DFT results

Calculations on Co2O3 in R-3c with r²SCAN+U yield a modulus of rigidity (G) of 172 GPa and a modulus of elasticity of 428 GPa.